Simulation summary

[revPBE] RuCoNi2Al4 [R-3m]: density of states within about 0.2 eV of the Fermi energy = 0.451 states/eV per atom, spin polarization near the Fermi level = 12.70 %, maximum spin magnetic moment on a single atom = 0.774 μB
[DFT-PBEsol] PtPd3Si4 [R3]: density of states within about 0.2 eV of the Fermi energy = 0.365 states/eV per atom
[r2SCAN+rVV10] Pt2CuAl [P4/mmm], +2.4% uniaxial strain along [001]: density of states within about 0.2 eV of the Fermi energy = 0.208 states/eV per atom
[PW91] MoWN2 [P-3m1], ε = -3.6% along [0001], all other strain components zero: density of states within about 0.2 eV of the Fermi energy = 0.413 states/eV per atom, mean Fermi speed = 7.478 10⁵ m/s
[AM05] Pt2Co2SiGe3 [Pm]: density of states within about 0.2 eV of the Fermi energy = 0.230 states/eV per atom
[r2SCAN+rVV10] Zn2Sn2C3 [R3m], on the lattice of Cd2Sn2C3: density of states within about 0.2 eV of the Fermi energy = 0.148 states/eV per atom
[PBEsol+SOC] CuAl [R-3m]: density of states within about 0.2 eV of the Fermi energy = 0.347 states/eV per atom, mean Fermi speed = 8.700 10⁵ m/s
[DFT-PBE] Nb3Si [Pm-3m]: density of states within about 0.2 eV of the Fermi energy = 1.056 states/eV per atom
[DFT-r2SCAN] Ru5Ir [P-6m2], uniaxial strain ∥ [1-100]: +0.8% (remark: doubtful: the k-mesh, or the interpolation on it, may be too coarse): density of states within about 0.2 eV of the Fermi energy = 0.769 states/eV per atom
[DFT-PBEsol] TiTaC2 [P4/mmm], in the VTaC2 lattice: density of states within about 0.2 eV of the Fermi energy = 0.280 states/eV per atom, mean Fermi speed = 7.053 10⁵ m/s
[DFT-PBEsol] CoFeN2 [P-4m2], +2.4% biaxial strain in the (001) plane, other dimensions held: density of states within about 0.2 eV of the Fermi energy = 0.686 states/eV per atom, mean Fermi speed = 3.251 10⁵ m/s, elastic strain energy = 19.44 meV atom⁻¹, ⟨σ_∥⟩ (tension positive) = 13.35 GPa
[DFT-r2SCAN] IrSi [F-43m], 12 GPa: density of states within about 0.2 eV of the Fermi energy = 0.324 states/eV per atom, mean Fermi speed = 9.376 10⁵ m/s